Simulation summary

| Formula | Space group | Case | Theory | Remark | CBM depth below vacuum [eV] | experiment |
|---|---|---|---|---|---|---|
| rhombohedral B4PAs2Sb(11-20) | R3m, No. 160 | thickness t = 6.8 Å | r2SCAN+rVV10 | - | 4.76 | - |
| monoclinic BaAgI3(001) | C2/m, No. 12 | thickness t = 20.3 Å | rMS-RPBEl | - | 2.14 | - |
| Fr2TlRhF6 | Fm-3m | (110) surface, 9.8 Å film | r2SCAN | - | 3.40 | - |
| RbAu2PSe4 | I222 | (010) surface, 12.0 Å film | HISS | - | 3.18 | - |
| rhombohedral CuP2BiSe6 | R-3, No. 148 | isolated sheet, 2-layer slab | HSEsol | - | 3.88 | - |
| Sr2AsI | R-3m | (11-20) surface, 4.6 Å film | HSE06 | - | 2.11 | - |
| tetragonal Rb2PdBr4Cl2(101) | I4/mmm, No. 139 | thickness t = 11.8 Å | HSE06 | - | 5.09 | - |
| KScSe2 | - | (11-20) film, about 14 Å thick (on the ordered crystal's own axes) | TASK | - | 2.20 | - |
| tetragonal Pb2Sn2SSe3(110) | P4mm, No. 99 | thickness t = 9.0 Å | sX-LDA | - | 3.80 | - |
| ScBiSb2Se6 | - | isolated sheet | r2SCAN | doubtful | 4.40 | - |
| Y4N2S2Se | C2/m | (010) surface, 7.6 Å film | r2SCAN | - | 2.55 | - |
| In3Ga2As4Sb | Cm | (010) surface, 6.4 Å film | HSE06 | - | 4.38 | - |
| orthorhombic Pb3CdS4(100) | Imm2, No. 44 | thickness t = 8.1 Å | SG4 | - | 3.16 | - |
| monoclinic BaV2O6(010) | C2/m, No. 12 | thickness t = 3.7 Å | HSE06 | - | 3.73 | - |
| GaAs | P42/mnm | (100) surface, 6.9 Å film | SCAN+rVV10 | - | 4.27 | GaAs (F-43m): electron affinity 4 eV (single crystal, (100) face, photoemission yield spectroscopy) |
| Ge3Si | P21/m | (001) surface, 13.0 Å film, hydrogen-capped | SG4 | - | 3.76 | - |
| CsBH4 | - | (001)-oriented film, thickness ≈ 14 Å, indices referred to the ordered cell | HSE06 | - | 0.67 | - |
| orthorhombic In4AlPSb4(100) | Imm2, No. 44 | thickness t = 4.4 Å | r2SCAN+SOC | - | 3.71 | - |
| monoclinic Sc2Ag2SnS6(010) | C2/m, No. 12 | thickness t = 5.6 Å | r2SCAN+rVV10 | - | 3.90 | - |
| monoclinic CaMnCl4 | P2/m, No. 10 | isolated sheet, 2-layer slab | rVV10 | - | 4.61 | - |
| rhombohedral Al2B4N5P | R3, No. 146 | isolated sheet, number of layers: 1 | r2SCAN | doubtful | 3.37 | - |
| trigonal P2WO8 | P-3m1, No. 164 | isolated sheet, number of layers: 1 | r2SCAN+rVV10 | - | 8.08 | - |
| monoclinic TeSe2 | C2/m, No. 12 | isolated sheet, 2-layer slab | LDA | - | 4.38 | - |
| monoclinic Ge2Si(001) | P21, No. 4 | 11.7 Å film with H-terminated surfaces | PBEsol | - | 3.80 | - |
| orthorhombic BaCaSi(100) | Pnma, No. 62 | thickness t = 4.2 Å | r2SCAN | - | 1.77 | - |
| tetragonal B2CS(110) | I-42d, No. 122 | thickness t = 10.2 Å | r2SCAN | - | 4.33 | - |
| trigonal SrSnTeO6(11-20) | P312, No. 149 | thickness t = 10.7 Å | rVV10 | - | 5.14 | - |
| orthorhombic Cd3Zn2SeTe4(010) | Imm2, No. 44 | thickness t = 8.8 Å | r2SCAN | - | 3.81 | - |
| TiMo2SiC4 | P3m1 | (11-20) surface, 6.6 Å film | HSE06 | doubtful: this k-mesh is coarse for a metal | 4.09 | - |
| rhombohedral HfZrSnS6 | R3, No. 146 | isolated sheet, number of layers: 1 | HSE12 | - | 5.60 | - |
| monoclinic Na3VBr6(100) | C2, No. 5 | thickness t = 10.1 Å | HSE06 | doubtful: this k-mesh is coarse for a metal | 5.33 | - |
| hexagonal RbNiBr3(11-20) | P63/mmc, No. 194 | thickness t = 14.5 Å | PBEsol | not the ground state | 4.78 | - |